DFT-PBEsol gives BeZnS₂ [P4̄m2] a highest zone-center phonon frequency of the computed cell of 565.7 cm-1 and an E_mix (ref. ZnS and BeS, both F4̄3m) of 29.45 meV per atom.

DFT-PBEsol gives In₂GaPAs₂ [Cm] a highest zone-center phonon frequency of the computed cell of 319.9 cm-1.

DFT-r2SCAN gives CuAuHgSiSe₄ [I4̄] a highest zone-center phonon frequency of the computed cell of 387.5 cm-1.

DFT-PBEsol gives GaAl₃PNAs₂ [Cm] a highest zone-center phonon frequency of the computed cell of 536.7 cm-1 and an E_mix (ref. GaAl₃N₂As₂ and GaAl₃P₂As₂, both Cmm2) of 24.91 meV per atom.

PET-MAD-S 1.6 (machine-learned potential) predicts that Cd₃PbSn₂S₆ [Pm] has a highest zone-center phonon frequency of the computed cell of 270.1 cm-1.

DFT-PBEsol gives ReSSe [F4̄3m] a highest zone-center phonon frequency of the computed cell of 466.5 cm-1, a polycrystalline Poisson's ratio ν (Hill average) of 0.254, a polycrystalline longitudinal sound velocity of 4.365 km/s, a polycrystalline transverse sound velocity of 2.508 km/s and a θD from elastic constants of 313.9 K.

DFT-r2SCAN predicts that Sr₆AlFeO₂ [Fm3̄m] (remark: doubtful: the run may have ended in a false, metastable or unconverged electronic or spin state) has a highest zone-center phonon frequency of the computed cell of 236.6 cm-1.

PET-MAD-S 1.6 (machine-learned potential) gives Au₄In₂Sn₃BiSb₂ [I4̄2m] a highest zone-center phonon frequency of the computed cell of 142.3 cm-1 and an E_mix (ref. Au₂InSn₂Sb and Au₂InBi₂Sb, both P4̄m2) of -4.096 meV per atom.

SG4 gives KRbAl2S4 [Pm] a highest zone-center phonon frequency of the computed cell of 532.0 cm-1.

PBEsol+D3(BJ)-ATM gives Rb₂SeCl₄IBr [I4mm] a highest zone-center phonon frequency of the computed cell of 270.4 cm-1.

PET-OMAD-S (machine-learned potential) predicts that RuGe [Pnma] has a highest zone-center phonon frequency of the computed cell of 271.0 cm-1.

DFT-PBEsol gives KAlSe₂ [I4̄2d] a highest zone-center phonon frequency of the computed cell of 374.9 cm-1.

SevenNet-l3i5 (machine-learned potential) predicts that nickelous oxide (NiO) [R3̄m] (-0.75% axial strain in the [112̄0] direction) has a highest zone-center phonon frequency of the computed cell of 388.6 cm-1, a strain energy of 0.329 meV per atom and an axial stress under uniaxial loading (tensile positive) of -1.484 GPa.

PET-OMAD-S+D3(BJ) (machine-learned potential) predicts that Ga2PSb [I-42d] has a highest zone-center phonon frequency of the computed cell of 367.2 cm-1.

DFT-r2SCAN gives Mg₂Hg₂S₂SeTe [Cm] a highest zone-center phonon frequency of the computed cell of 334.9 cm-1 and an E_mix (ref. Hg₄S₂SeTe and Mg₄S₂SeTe, both Cm) of 16.33 meV per atom.

DFT-r2SCAN predicts that Rh₈CoNi [P2/m] (remark: doubtful) has a highest zone-center phonon frequency of the computed cell of 266.2 cm-1 and an E_mix (ref. Rh₄Co and Rh₄Ni, both R3̄m) of -4.415 meV per atom.

MACE-MPA-0 (machine-learned potential) predicts that Na₂NiPd₂Se₄ [Fmmm] (remark: doubtful: it relaxed to a cell whose proportions differ from the given one's by over 8%) has a highest zone-center phonon frequency of the computed cell of 278.5 cm-1 and an E_mix (ref. Na₂Pd₃Se₄ and Na₂Ni₃Se₄, both Fmmm) of -4.561 meV per atom.

DFT-r2SCAN predicts that La₅YMo₂O₁₂ [P1] (remark: not the ground state) has a highest zone-center phonon frequency of the computed cell of 568.1 cm-1 and an E_mix (ref. Y₃MoO₆ and La₃MoO₆, both R3̄) of 6.325 meV per atom.

DFT-HSE06 gives Zn₄CdS₂Te₃ [Cm] a highest zone-center phonon frequency of the computed cell of 299.4 cm-1 and an E_mix (ref. Cd₅S₂Te₃ and Zn₅S₂Te₃, both Imm2) of -2.490 meV per atom.

DFT-HSE06 gives Ba₂CuO₂Cl [R3̄m] a highest zone-center phonon frequency of the computed cell of 636.3 cm-1.

HISS predicts that NiSnGe [F4̄3m] has a highest zone-center phonon frequency of the computed cell of 217.6 cm-1 and an E_mix (ref. NiSn₂ and NiGe₂, both Fm3̄m) of 34.95 meV per atom.

r²SCAN+D3(BJ) predicts that zinc-blende beryllium selenide has a highest zone-center phonon frequency of the computed cell of 621.4 cm-1.

r²SCAN+D3(BJ) predicts that Sc2CCl2 [R-3m] has a highest zone-center phonon frequency of the computed cell of 609.0 cm-1.

r²SCAN+D3(BJ) gives Rb2NaRhI4Br2 [C2/m] a highest zone-center phonon frequency of the computed cell of 242.0 cm-1 and an E_mix (ref. Rb₂NaRhBr₆ and Rb₂NaRhI₆, both P3̄m1) of -3.121 meV per atom.